First-principles data

CHGNet 0.3.0 (machine-learned potential) run on triclinic Al6InGeP6As2 in #1, close pair finished: pair interaction energy E_int (negative values indicate attraction) = 0.006 eV
PBEsol run on monoclinic Ge9Si25P2 in #8, middle pair (remark: doubtful) finished: pair interaction energy E_int (negative values indicate attraction) = -0.076 eV